Calculated properties

* A-type lanthanum oxide, Si<sub>La</sub>–Sr<sub>La</sub> pair, charge +1, spin 1/2, about C1 symmetry, nucleus: La with 7 O at 2.33 to 2.69 Å, 2.61 Å from the atom with the most spin: PBEsol on HSE06 geometries (remark: a lower, rearranged state exists; the isotropic part lacks core polarization) ¹³⁹La isotropic hyperfine coupling constant -16.4 MHz, anisotropic ¹³⁹La hyperfine coupling constant b (A∥ = a + 2b) 28.8 MHz